HSE06 gives BaSc2S4O12 [P-1] a computed Eg^dir of 5.316 eV.

HSE06+D3(BJ) predicts that C32H16O6 [P2_1/c] (1 GPa) has a computed Eg^dir of 1.521 eV.